(111) RuIr3 surface [I4/mmm] by DFT-r2SCAN => surface energy per unit area 2.96 J/m2
TlMg16Ga7P8N32 [Cm] by DD-r2SCANH with spin-orbit coupling => calculated E_gap 4.39 eV
Y2PdGe [P2_1/m] by DFT-r2SCAN => lowest energy change on exchanging the positions of two dissimilar atoms 0.68 eV
scheelite-type YVO4, point defect Fe_V by the study of a defect (r2SCAN, against HSE06's band edges) => defect formation energy for a midgap Fermi level, minimized over the allowed atomic chemical potentials 1.47 eV
ZnSc2O4 spinel by DFT (LDA) => surface energy weighted by Wulff facet area fractions 1.46 J/m2, Wulff area fraction of the main facet family 45 %, flatness of the Wulff polyhedron 1, elongation of the Wulff polyhedron 1, particle sphericity from the Wulff construction 0.943, formation energy ΔEf for a 5 nm crystallite -3.109 eV/atom
beta1-NiZn [P4/mmm], (100) surface, no spin by DFT-r2SCAN => WF 3.98 eV
CsCl-type LiTl by DFT-r2SCAN => bulk elastic modulus 32 GPa
ThRhGa [P-62m] by DFT-r2SCAN => calculated E_gap 0.00 eV
olivine-type MgMnGeO4 by r2SCAN+U => max. atomic moment 4.24 μB, μ0M 0.00 T, ferromagnetic stabilization energy relative to the lowest competing magnetic order -15 meV per magnetic atom
TiMnSi2 [Pbam], (110) surface by DFT-r2SCAN => WF 4.16 eV
Pb2Mn3O8 [C2/m], scheme: MBD-FI, parts: layers by HSE06+MBD-FI (on r2SCAN+rVV10's structures) => interlayer binding energy (HSE06+MBD-FI) 20.93 meV/Å^2
Ca4TiSn3Si4O20 [P-1] by r2SCAN+rVV10 => average volume per atom 11.9 Å³ per atom
(112) BaZnBiAs surface [I4/mmm] by r2SCAN+rVV10 (remark: perhaps lowered by a distortion) => surface energy per unit area 0.66 J/m2
(110) FeCo2 surface [P4/mmm] by RPBE => N adsorption energy (RPBE) -0.35 eV
(10-14) Ce2Co15Ga2 surface [R-3m] by DFT-r2SCAN => surface energy per unit area 2.01 J/m2
Sr3PdAs2 [Pnma] by HSE06 with spin-orbit coupling => offset of the lowest direct bandgap above the fundamental bandgap (HSE06 hybrid functional with spin–orbit interaction) 0.00 eV, SOC-induced band gap narrowing (HSE06) 0.00 eV
Ni6ZnGa8 [Pm-3m] by DFT-r2SCAN => ρ 8.46 g/cm^3, energy relative to competing phases 122 meV atom⁻¹, cohesive energy Ec 3.76 eV/atom, density of states at the Fermi level 0.35 per eV per atom
Ni8Si2P [C2/m] by DFT-r2SCAN => ρ 7.77 g/cm^3, energy relative to competing phases 40 meV atom⁻¹, cohesive energy Ec 4.98 eV/atom, density of states at the Fermi level 0.37 per eV per atom
Hf2TaMn3 [P6_3/mmc] by r2SCAN+rVV10 => bulk elastic modulus 109 GPa
(100) BiNbO4 surface [Pnna] by DFT-r2SCAN => surface energy per unit area 0.80 J/m2
(11-20) ZnSbO3 surface [R3] by band alignment in G0W0 (on r2SCAN's bands) (remark: from the mean of two faces 0.6 eV apart) => IP (G0W0) 6.71 eV, G0W0 electron affinity of the most stable surface 4.12 eV
Th3Pd6As5 [Pmmn], point defect H_i by DFT-r2SCAN => binding energy of a single interstitial H atom -0.04 eV, relaxation volume of one H interstitial 3.7 Å3, M_tot(host cell + one H atom) − M_tot(host cell) 0.00 μB
HfSe2S [P2_1/m] by QSGW => minimum direct band gap (QSGW) 1.46 eV
V4AlSiC2 [P-6m2], neutral point defect Vac_Si, Si-rich by DFT-r2SCAN => formation energy E_f 1.35 eV
CuAl24B7N32 [P1] by DFT-HSE06 => calculated E_gap 0.73 eV
Ir4CuB3 [Pmmm] by DFT-r2SCAN => average volume per atom 11.3 Å³ per atom
AgAuSnTe3 [P2_1/m] by r2SCAN+rVV10 => ρ 8.39 g/cm^3, energy relative to competing phases 69 meV atom⁻¹, cohesive energy Ec 3.09 eV/atom, density of states at the Fermi level 0.42 per eV per atom
ordered In0.9375Al0.0625Sb [Cm] by r2SCAN+rVV10 => average volume per atom 34.3 Å³ per atom
Cd2ZnTe2Se [Imm2] by DFT-r2SCAN => ρ 5.64 g/cm^3, energy relative to competing phases 46 meV atom⁻¹, cohesive energy Ec 2.40 eV/atom
ScZr2N2 [R-3m] by DFT-r2SCAN => magnetic moment 0.09 μB per atom
ordered Hf0.25Ti0.75 [P6_3/mmc] by r2SCAN+rVV10 => ΔEf 0.03 eV/atom
K5CuO2S [P4/mmm] by DFT-HSE06 => calculated minimum direct band gap 2.79 eV